With r2SCAN+rVV10, we obtain for an inhibitor layer of CF3C2H4SH (bound by CF3C2H4SH + OH* → C3H4SF3* + H2O) on amorphous SiO2 with 4.1 OH/nm² (surface cell area 1.45 nm², 0.7 molecules nm⁻²) (remark: one patch of a glass that a learned potential made; the slab has a lower form; this layer may not form) a fraction of the surface covered by the molecules' van der Waals spheres of 0.22, a diameter of the widest opening of 9.3 Å and a mean height of the molecules' top atoms above the surface of 1.8 Å.
With r2SCAN+rVV10, we obtain for an inhibitor layer of methanesulfonic acid (bound by MeSO3H + NH2* → CH3SO3* + NH3) on a-Si3N4 slab terminated by NH2 (4.3 nm⁻²) and NH (4.3 nm⁻²) (surface cell area 1.16 nm², 0.9 molecules nm⁻²) (remark: one patch of a glass that a learned potential made; the slab has a lower form) a fraction of the surface covered by the molecules' van der Waals spheres of 0.19, a diameter of the widest opening of 9.3 Å and a mean height of the molecules' top atoms above the surface of 2.6 Å.
With r2SCAN+rVV10, we obtain for an inhibitor layer of butylamine (bound by BuNH2 → C4H10N* + ½ H2) on bare (111) face of copper (surface cell area 1.48 nm², 0.7 molecules nm⁻²) a fraction of the surface covered by the molecules' van der Waals spheres of 0.20, a diameter of the widest opening of 8.7 Å and a mean height of the molecules' top atoms above the surface of 5.0 Å.